Simulation summary

r2SCAN predicts that BiInCs₂I₆ in Fm3̄m, #225 (+1.5% (111) biaxial strain) has a strain-induced change in total energy of 1.050 meV atom⁻¹ and an average in-plane normal stress (+ tensile, − compressive) of 0.236 GPa.
r2SCAN gives InZr₂N in P6₃/mmc, #194 (uniaxial strain ε = +0.5% along [0001]) an average volume per atom of 17.5 Å³ per atom.
PBEsol predicts that AgPd₂Mg in F4̄3m, #216 has a heat of formation of -0.35 eV atom⁻¹.
Measurements on unstrained SnMn3 (phase not stated) find an ordered moment of 3 μB (for Mn, approximate, non-collinear 120 degree order). BLYP gives SnMn₃ in Fm3̄m, #225 (uniaxial strain ε = -1.5% along [001]) (remark: not the ground state) a D(E) averaged from about 0.2 eV below to about 0.2 eV above EF of 1.324 states/eV per atom, a Fermi-surface average of vF of 1.467 10⁵ m/s, a spin polarisation of the electronic states near the Fermi level of 18.34 % and a max. atomic spin moment ms of 2.485 Bohr magnetons.
PBEsol gives Al₆MnSr in P4/mmm, #123 a unit-cell edge length a of 4.223 Å, a c-axis lattice parameter of 8.737 Å, a volumetric mass density of 3.244 g/cm3 and a nearest-neighbor distance averaged over all atoms of 2.638 Å.
rev-vdW-DF2 predicts that PtHfTe₄ in P2/m, #10 has a D(E) averaged from about 0.2 eV below to about 0.2 eV above EF of 0.418 states/eV per atom.
PBEsol gives AgCoLa₂ in P2₁/m, #11 (uniaxial strain ε = +0.75% along [010]) a D(E) averaged from about 0.2 eV below to about 0.2 eV above EF of 0.746 states/eV per atom.
MACE-MPA-0 (machine-learned potential) gives Ta4Co in I4/m a bulk modulus K of 199 GPa.